Simulation summary

## amorphous SiO$_2$ surface carrying 4.1 × 10¹⁴ OH/cm², band of the antisymmetric C-H stretch of CH3 bonded to C (5 modes per cell) at the reacting site before the step O-H* + O-Hf(NEtMe)3* → (O)2Hf(NEtMe)2* + HNEtMe (earlier: Hf(NEtMe)4 binds at O-H and loses NEtMe as HNEtMe), 1.5 nm² cell
r2SCAN+rVV10 results
remark: such values missed their lab check in r2SCAN+rVV10; one small patch, and a learned potential made the glass
harmonic band position averaged over modes with intensities as weights: 3100 cm-1
anharmonic vibrational frequency in the Morse approximation: 2972 cm-1
vibrational wavenumber in the harmonic approximation with hydrogen exchanged for deuterium: 2295 cm-1

## amorphous In-Zn-O with In:Zn = 5:1, O atom (bonded to 4 In at 2.16 to 2.32 Å) (the lower in coupling of 2 such), defect-free, quenched sample 2
DFT-r2SCAN results
remark: such values missed their lab check; a learned potential made the glass
oxygen-17 quadrupolar coupling C_Q: -3.01 MHz
quadrupolar asymmetry parameter η$_Q$: 0.37

## ZnSe (F$\bar{4}$3m), (111) CTB, a rotation twin, under 3% compressive strain along the plane's normal, counting the work against that constant stress, repeated every 35 Å
TASK on r2SCAN geometries results
remark: not checked against measurements; a shift away from the gap comes only from the repetition
calculated bandgap narrowing: -0.016 eV
ΔE$_{VBM}$ (E$_{VBM}$ minus that of the perfect crystal): -0.005 eV
CBM shift relative to the perfect crystal: 0.011 eV

## an isolated pair of neutral H and Ne atoms, lowest electronic state found, relative to the separate atoms
scalar-relativistic Hartree-Fock results
remark: not checked against measurements
interaction energy at a separation of 0.25 Å: 168.2 eV
interaction energy at a separation of 0.3 Å: 109.3 eV
interaction energy at a separation of 0.35 Å: 72.95 eV
interaction energy at a separation of 0.4 Å: 49.85 eV
interaction energy at a separation of 0.45 Å: 34.85 eV
interaction energy at a separation of 0.5 Å: 24.97 eV